Simulation summary

Q: What does PBEsol on HSE06 geometries give for a missing B atom next to a C atom occupying a N lattice site in h-boron nitride [P63/mmc, #194] (at the measured lattice, charge -1, spin 1/2, about C1 symmetry, nucleus: B with 3 N at 1.46 to 1.59 Å, 3.06 Å from the atom with the most spin) (remark: a lower, rearranged state exists)?
A: The ¹¹B Fermi contact term A_iso is -1.54 MHz, the b(¹¹B) (A∥ = a + 2b) is -0.95 MHz, the ¹¹B quadrupolar coupling constant C_Q is 2.90 MHz and the local spin population from Voronoi analysis is 0.021 electrons.

Q: What does PBEsol on r2SCAN geometries give for Ge diffusion by exchange with a vacancy in trigonal Ni2Al3 [P-3m1, #164] (from substitutional Ge on the Ni sublattice plus an Ni vacancy, the most stable pair having Ge on an Al site) (remark: not checked against measurements; an upper bound; activation energies built on it missed their lab check)?
A: The migration barrier within the (001) plane is 2.74 eV, the upper bound on the migration barrier for three-dimensional diffusion is 2.96 eV and the E_saddle,max (solute hops) − E_min (solute–vacancy pair) is 1.85 eV.